monoclinic BiCuO$_2$ (No. 12) / PBEsol / theoretical band gap 0.45 eV
anti-rutile Ti$_2$N, vanadium substituting for Ti, V doping level: 25% / HSE12 (remark: doubtful: the average over energy may be far from the value at the Fermi level itself, and can even change the other way) / density of states within about 0.4 eV of the Fermi level 0.358 states/eV per atom
tetragonal Y$_3$ScIr$_4$ (No. 123), (110) facet, 4.6 Å slab / r2SCAN (remark: doubtful) / density of states within about 0.2 eV of the Fermi level 0.470 states/eV per atom
vacancy-ordered double perovskite Cs$_2$TeCl$_6$, (111) facet, 6.0 Å slab / PBE0@PBE / ionization energy 6.90 eV
BaScP2O8 (P-3m1), Si substituting for P, 1 in 6 / r2SCAN / lattice constant a 5.300 Å / lattice constant c 7.419 Å / mean distance from the doped site to its 4 nearest neighbours 1.615 Å / change in volume per atom 0.766 %
Cs2TeCl4Br2 (I4/mmm), (100) surface, 15.1 Å film / BLYP / theoretical band gap 2.54 eV
monoclinic Zr$_2$NiCu (No. 11), (001) facet, 11.9 Å slab / r²SCAN+rVV10+SOC (remark: doubtful: it includes the strain energy of another functional's geometry) / surface energy 2.34 J/m²
hexagonal HfMoN$_2$ (No. 187) / r2SCAN / lattice constant a 2.947 Å / lattice constant c 5.799 Å / density 11.51 g/cm³ / mean distance to the nearest neighbour 2.202 Å / shortest distance between two atoms 2.167 Å